Computed values

Crystal, Symmetry, System, Theory, Calculated highest occupied to lowest unoccupied eigenvalue gap [eV]
TaVO5, P4/n, "W dopant on a Ta site, 1 in every 4 substituted", HSE06 hybrid DFT, 0.000